| formula | space group | functional | remark | largest site-resolved magnetic moment [μ_B] | spontaneous magnetization [T] | spin polarization ratio at the Fermi energy (absolute value) [%] | E(lowest non-FM order) − E(FM) [meV per magnetic atom] |
|---|---|---|---|---|---|---|---|
| Cr2SnTe5 | P3 | r2SCAN+rVV10 | the magnetic order is undecided | 3.18 | 0.28 | 16 | 0.0 |
| TaVGe₂ | Cmmm, no. 65 | r2SCAN | the magnetic order is undecided | 0.52 | 0.00 | 0.00 | -4 |